DFT results

r2SCAN predicts that Cu8In3Sn (space group R3m) has a colour CIELAB (L*) of 88, a colour CIELAB (a*) of -1, a colour CIELAB (b*) of 0.00 and a colour CIELAB (C*) of 1.

r2SCAN gives SrMg3Ir2 (space group P6/mmm) a states at the Fermi level of 0.47 per eV per atom.

r2SCAN gives RaMg3Pb2 (space group C2/m) an interband ε2 (0.5 eV) of 13, an interband ε2 (0.75 eV) of 23, an interband ε2 (1 eV) of 27, an interband ε2 (1.25 eV) of 24, an interband ε2 (1.5 eV) of 26 and an interband ε2 (2 eV) of 24.

r2SCAN predicts that LaCoGa5 (space group P4/mmm) has a volume of 18.5 Å³/atom.

r2SCAN predicts that LuCd2SbO6 (space group R3) has a mean Bader charge (Lu) of 2.23 e, a mean Bader charge (Cd) of 1.31 e, a mean Bader charge (Sb) of 3.07 e and a mean Bader charge (O) of -1.32 e.

r2SCAN predicts that Hf5N4 (space group I4/m) has a volume of 12.8 Å³/atom.

r2SCAN predicts that FePd2Au (space group P4/mmm) has a resistivity times mean free path along worst axis of 25.7 ×10⁻¹⁶ Ω m².

r2SCAN+U gives Na2TlMnO4 (space group P2/m) a formation energy of -1.59 eV/atom.

r2SCAN predicts that Au2Sn (space group I4/mmm) has a reflectance (450 nm) of 66 %, a reflectance (550 nm) of 69 %, a reflectance (633 nm) of 71 % and a reflectance (650 nm) of 71 %.

r2SCAN gives MgHf5Ru6 (space group Immm) a wavelength (dip in reflectance) of 470 nm and a reflectance (dip in reflectance) of 44 %.

r2SCAN gives SrZr5N7 (space group Cmcm) a width of hyperbolic range of 0.57 eV and a mean interband ε2 from 800 to 2500 nm of 8.4.

r2SCAN gives PtVO4 (space group I4_1md) a gap slope with pressure of 1.1 meV/GPa, a calculated gap slope with log volume of -0.28 eV, a calculated least direct gap slope with log volume of -0.35 eV, a log moment slope with log volume of 0.71 and a hydrostatic bulk modulus of 258 GPa.

r2SCAN gives La2Ag4In5 (space group Immm) a width of hyperbolic range of 0.00 eV and a mean interband ε2 from 800 to 2500 nm of 42.

r2SCAN gives Cs4Be3O5 (space group C2/c) a formation energy of -2.13 eV/atom.

r2SCAN gives Mg14HfZn (space group Amm2) a plasma frequency of 3.84 eV, a rms Fermi velocity of 5.38 ×10⁵ m/s, a resistivity times mean free path of 20.1 ×10⁻¹⁶ Ω m², a lowest plasma frequency of 3.06 eV, a highest plasma frequency of 4.23 eV and a resistivity times mean free path along best axis of 17.1 ×10⁻¹⁶ Ω m².

r2SCAN gives Rh2TaIn (space group Pmmm) a states at the Fermi level of 0.61 per eV per atom.